{"formula": "bixbyite In2O3", "case": "N dopant on an O site, dopant-favourable growth limit, (Δμ_N, Δμ_O) = (-1.03, -3.07) eV with respect to the elements", "xc": "r2SCAN with HSE06 band edges", "remark": "not checked against measurements", "charge-state +3 formation energy (EF at the VB maximum) [eV]": -0.96, "charge-state +2 formation energy (EF at the VB maximum) [eV]": 0.16, "charge-state 0 formation energy (EF at the VB maximum) [eV]": 2.88, "charge-state -1 formation energy (EF at the VB maximum) [eV]": 4.92}
{"formula": "rock salt AlN with Si on 18.8% of the cation sites and compensating vacancies on 6.25% of the cation sites", "case": "stress-free, one quasi-random Al36Si9N48 cell", "xc": "DFT-LDA", "remark": "the same calculation in r2SCAN+rVV10 missed its lab check", "total energy relative to the wurtzite structure [meV per formula unit]": 224.1}
{"formula": "CH3CH2CH2 adsorbed on Ru(0001)", "xc": "RPBE//rev-vdW-DF2", "remark": "the same calculation in rev-vdW-DF2 missed its lab check", "formation energy w.r.t. CH4(g) + H2(g) [eV]": 2.60}
{"formula": "diamond cubic Si", "sg": "Fd-3m", "case": "vacancy of Si next to interstitial F, charge 0, spin 1/2, about Cs symmetry, nucleus: Si with 3 Si at 2.35 to 2.48 Å, 3.84 Å from the atom with the most spin, mean of 2 alike", "xc": "DD-PBE0 on HSE06 geometries", "N↑ − N↓ in the atom's Voronoi cell [electrons]": 0.022}
{"formula": "Si(001)-(2×1) with no spectator adsorbates around the reaction site", "case": "reaction H* + H* → H2(g) (recombinative desorption) at facing atoms of two dimer rows (Ge-H and Ge-H), A = 2.36 nm² per surface cell", "xc": "r2SCAN+rVV10", "remark": "this method missed its lab check on barriers; a bare dimer is flat rather than buckled in some state; a state with two lone dangling bonds may have a lower, spin-polarized form", "activation barrier [eV]": 1.97, "Eb,rev referenced to the adsorbed products [eV]": 0.36}
{"formula": "(100)-oriented orthorhombic Hf0.5Zr0.5O2 on amorphous SiO2", "case": "Zr atom (bonded to 1 H at 1.97 Å and 7 O at 2.03 to 2.38 Å; bonded to the added H; 1.0 Å into the orthorhombic Hf0.5Zr0.5O2 from the interface) at interstitial H (charge -1; 1.1 Å into the orthorhombic Hf0.5Zr0.5O2 from the interface) in a stack", "xc": "r2SCAN ΔSCF on HSE06 geometries", "remark": "atoms' shifts narrowly missed their lab check; one small model of the interface; the alloy is an ordered stand-in", "core-level Zr 3d binding-energy shift (relative to the mean line inside the orthorhombic Hf0.5Zr0.5O2 without the defect) [eV]": -0.65}
{"formula": "gaseous InMe(iBu)", "case": "name: isobutyl(methyl)indium", "xc": "ωB97M-V//ωB97X-D3(BJ)", "In 5p weight in the hole orbital created by vertical ionization [%]": 43, "In 5s weight in the hole orbital created by vertical ionization [%]": 23, "C 2p weight in the hole orbital created by vertical ionization [%]": 21, "share of the vertical-ionization hole orbital not accounted for by the isolated atoms' occupied shells [%]": 6, "RMS radius of the orbital vacated by vertical ionization [angstrom]": 2.0}
{"formula": "NiAs-type ScTe", "xc": "PBEsol + Boltzmann transport with electron-phonon scattering", "remark": "the same calculation in r2SCAN missed its lab check; without dispersion, so weakly bound layers or chains may lie too far apart", "phonon-limited electrical resistivity along a at 295 K [μΩ-cm]": 54.2, "ρc(295 K), phonon-limited [μΩ-cm]": 34.5, "resistivity due to phonon scattering at T = 295 K (1/σ_avg, with σ averaged over directions) [μΩ-cm]": 45.5, "electron mean free path at 295 K, ρλ/ρph [nm]": 3.86}
{"formula": "gaseous Si(SiH3)F", "case": "name: fluoro(silyl)silicon", "xc": "ωB97X-D3(BJ)", "q_Hirshfeld(central Si) [e]": 0.26, "total charge of the silyl moiety in the Hirshfeld scheme [e]": -0.06, "Hirshfeld charge q(F) [e]": -0.20}
{"formula": "V_O with 2 added F near the a-HfO2/a-InGa3Zn2O8 interface", "case": "0.1 Å deep in a-HfO2, measured from interface 2", "xc": "TASK", "remark": "one site in one model; the glass itself may hold the carrier; includes a wider rearrangement of the stack; the same calculation in HSE06 missed its lab check", "Fermi level above the amorphous InGa3Zn2O8 VBM at which charge states +2 and 0 have equal formation energy [eV]": 0.18}
{"formula": "KHg2-type SrAl2", "case": "r2SCAN-relaxed structure, a < c < b", "xc": "LAK + Boltzmann transport with a constant mean free path", "remark": "the same calculation in r2SCAN missed its lab check; a component's sign depends on the scattering that is assumed; so anisotropic that a polycrystal's value can lie far from the mean", "ordinary low-field Hall coefficient RH for B ∥ a at 295 K (negative for electrons) [×10⁻¹⁰ m³/C]": -4.95, "weak-field ordinary Hall coefficient at 295 K with the magnetic field along the b axis [×10⁻¹⁰ m³/C]": 21.5, "ordinary Hall coefficient R0 in the low-field limit (T = 295 K, H ∥ c, negative for electrons) [×10⁻¹⁰ m³/C]": 9.56, "orientationally averaged weak-field ordinary Hall coefficient at 295 K [×10⁻¹⁰ m³/C]": 8.70}
{"formula": "Ta", "sg": "Im-3m, no. 229", "case": "substrate-free layer, 0.23 nm thick, parallel to the (110) plane, 1-atomic-layer slab, [1-1-1] transport direction, 300 K", "xc": "r²SCAN", "remark": "not checked against measurements", "width-normalized ballistic conductance at ΔEF = -0.2 eV [G₀/nm]": 7.00, "width-normalized ballistic conductance at ΔEF = -0.1 eV [G₀/nm]": 6.89, "width-normalized ballistic conductance at ΔEF = +0.1 eV [G₀/nm]": 7.12, "width-normalized ballistic conductance at ΔEF = +0.2 eV [G₀/nm]": 7.43}
{"formula": "O2 molecule at an interstitial site in amorphous InGaZnO with an In:Ga:Zn ratio of 2:1:3", "case": "at a site beside a void where it rests at charge 0 as a triplet O2 molecule, with O bonded to Zn at 2.39 Å, and O bonded to Zn at 2.20 Å, Zn at 2.35 Å, Fermi level at the conduction band minimum, against O2 gas", "xc": "r²SCAN", "remark": "a learned potential made the glass; not checked against measurements, and a related check on crystals missed; without dispersion; one site in one model", "formation energy in charge state 0 [eV]": 0.92, "formation energy in charge state -1 [eV]": 0.62, "formation energy in charge state -2 [eV]": 0.13}
{"formula": "slab model of the tetragonal ZrO2 (001) surface (P42/nmc, free-standing, 4 cation layers)", "case": "hkl in the 3.6 × 3.6 × 5.2 Å cell setting, O → 2 F substitution at a coverage of 2 per 26 Å² on each surface", "xc": "PBEsol on r2SCAN+rVV10 geometries", "remark": "not checked against measurements", "total energy of the corresponding bulk phase relative to the bulk m-phase (P21/c) [meV per cation]": 78.7}
{"formula": "gaseous AlMe3(PH3)", "case": "name: trimethyl(phosphine)aluminium", "xc": "ωB97M-V//ωB97X-D3(BJ)", "C 2p weight in the hole orbital created by vertical ionization [%]": 77, "Al 3p weight in the hole orbital created by vertical ionization [%]": 9, "H 1s weight in the hole orbital created by vertical ionization [%]": 7, "C 2s weight in the hole orbital created by vertical ionization [%]": 5, "RMS radius of the orbital vacated by vertical ionization [angstrom]": 2.0}
{"formula": "Si2H6 on the (0001) face of hydroxylated hexagonal La2O3 with 10.0 OH/nm²", "case": "0.83 intact molecules per nm²", "xc": "r2SCAN+rVV10", "remark": "one of several forms of this termination; the surface is metastable, as it has a lower form", "vacuum energy level shift on adsorption [eV]": 0.21}
{"formula": "monoclinic HfO2", "case": "P dopant on an O site, at the O site with 3 Hf neighbors (average distance 2.08 Å), spin moment 0 μB in the +1 charge state and 1 μB in the 0 charge state", "xc": "r²SCAN", "remark": "it has rearranged away from the named sites; a lower electronic state was found; one charge is never the lowest (negative U); such energies were too low in their lab check", "Franck-Condon photoionization energy for electron release from charge 0 [eV]": 3.72}
{"formula": "Ru2Al3", "sg": "I4/mmm, no. 139", "case": "O interstitial, ground-state site, O source: H2O, by-product: H2", "xc": "PBEsol on rescaled r2SCAN geometries", "remark": "not checked against measurements", "solution energy without ZPE correction [eV]": 1.40, "solution energy E_sol with r²SCAN ZPE [eV]": 1.20}
{"formula": "reactant complex of the gas-phase ligand exchange Ru(C2H5)Cp(CO)2 + Al(CH3)3 → Ru(CH3)Cp(CO)2 + Al(C2H5)(CH3)2", "case": "calculated as a singlet", "xc": "ωB97X-D3(BJ)", "distance between the Al and C atoms that become bonded in the reaction [angstrom]": 3.34, "Mayer bond order of the new Al–C bond made by the reaction": 0.03}
{"formula": "rhombohedral BaTiO3", "sg": "R3m, no. 160", "case": "Fe dopant on a Ba site", "xc": "r2SCAN with HSE06 band edges", "remark": "a further charge may be stable; this method missed its lab check", "max. stable charge state q [e]": 2, "lowest charge state that is stable [e]": 0.00}
{"formula": "methylated amorphous SiO2 (a model of SiOCH), with 2.8 Si-CH3 and 1.4 OH per nm²", "case": "reaction O-H* + SiMe2Cl2 → O-SiMe2Cl* + HCl (SiMe2Cl2 = dichlorodimethylsilane), 1.45 nm² cell", "xc": "r2SCAN+rVV10", "remark": "one patch of a glass that a learned potential made; the slab may have a lower form", "Bader charge on the reacting O atom in the transition state [e]": -1.50, "Bader charge on the reacting H atom in the transition state [e]": 0.63, "Bader charge on the reacting Si atom in the transition state [e]": 2.94, "Bader charge on the reacting Cl atom in the transition state [e]": -0.77}
{"formula": "elementary step Ni(CO)4* → Ni(CO)3* + CO* over the Al/Ni termination of NiAl(110) after deposition of 12.8 Al atoms per nm²", "case": "in-plane cell area 0.94 nm²", "xc": "harmonic transition-state theory on r2SCAN+rVV10//rev-vdW-DF2", "remark": "the same calculation in rev-vdW-DF2 missed its lab check on clean surfaces' barriers; the surface itself rearranges; an adsorbed state may be short-lived; the saddle has no imaginary mode on a rigid slab; may be too fast, as any rise to the separated fragments isn't counted", "log10 k_fwd (s⁻¹) at 200 °C": 4.8, "log10 k_fwd (s⁻¹) at 300 °C": 5.8, "log10 k_fwd (s⁻¹) at 400 °C": 6.6}
{"formula": "amorphous indium gallium zinc oxide with an atomic ratio of In:Ga:Zn = 1:3:2", "case": "In atom (neighbours O at 2.08, 2.13, 2.18, 2.20 and 2.22 Å; nearest metal Zn at 3.04 Å; 3.1 Å from the defect) at interstitial H (charge 0; as H on metal; nearest metals In at 2.2 Å, Ga at 2.7 Å, Ga at 2.9 Å, Zn at 3.0 Å and Zn at 3.0 Å)", "xc": "HSE06 on r2SCAN geometries", "remark": "a learned potential made the glass; this form is never the stable one in HSE06", "s-projected atomic spin population (PAW sphere) [electrons]": -0.001, "l = 1 projected spin population in the atom's PAW augmentation sphere [electrons]": -0.001, "d contribution to the atomic spin moment inside the PAW sphere [electrons]": 0.000}
{"formula": "isolated neutral V–I diatomic system", "case": "stationary I atom bombarded by V at the stated lab energy, classical treatment, repulsive wall only, lowest state found", "xc": "scalar-relativistic r2SCAN", "remark": "not checked against measurements", "nuclear stopping cross section at 140 eV [eV Å²]": 272, "nuclear stopping cross section at 420 eV [eV Å²]": 499, "nuclear stopping cross section at 1401 eV [eV Å²]": 852, "nuclear stopping cross section at 4204 eV [eV Å²]": 1320}